Computed values

CH on Se's site in free-standing monolayer 2H-MoSe2 by hybrid DFT (HSE06) (remark: a lower bound, as the guest's own compounds aren't counted; not checked against measurements) → formation energy when neutral (Mo-rich, with C from graphite and H from H2 gas) 1.43 eV, formation energy when neutral (Se-rich, with C from graphite and H from H2 gas) 2.58 eV
Ti_B in free-standing monolayer h-BN by r²SCAN+rVV10 (remark: depends on the cell's size; a lower bound, as the guest's own compounds aren't counted; not checked against measurements) → formation energy when neutral (B-rich, with Ti from hcp Ti) 3.47 eV, formation energy when neutral (N-rich, with Ti from hcp Ti) 0.78 eV
V_Mo–Vac_Te defect complex in free-standing monolayer 2H-MoTe2 by rev-vdW-DF2 (remark: not checked against measurements) → formation energy when neutral (from bcc V, bcc Mo and solid Te) 2.81 eV
interstitial tungsten embedded within a suspended 2H-phase WS2 monolayer subjected to 2% equibiaxial tension by hybrid DFT (HSE06) (remark: the same atoms are lower as another defect; not checked against measurements) → formation energy when neutral (from bcc W) 5.19 eV, formation energy when neutral (W-rich) 5.19 eV, formation energy when neutral (S-rich) 7.89 eV
Re_W in freestanding 1L WSe2 (2H phase, biaxial strain ε = +4%) by r²SCAN+rVV10 (remark: depends on the cell's size; not checked against measurements) → formation energy when neutral (from hcp Re and bcc W) 1.33 eV
substitutional V on the S site in freestanding monolayer 2H-MoS2 by r²SCAN+rVV10 (remark: a lower bound, as the guest's own compounds aren't counted; not checked against measurements) → formation energy when neutral (Mo-rich, with V from bcc V) 2.34 eV, formation energy when neutral (S-rich, with V from bcc V) 3.72 eV
N on Se's site in free-standing monolayer GaSe by r²SCAN+rVV10 (remark: not checked against measurements) → formation energy when neutral (from N2 gas and solid Se) 2.16 eV
substitutional defect Mo_Zr in an unsupported 1T-ZrS2 sheet one monolayer thick by rev-vdW-DF2 (remark: not checked against measurements) → formation energy when neutral (from bcc Mo and hcp Zr) 3.95 eV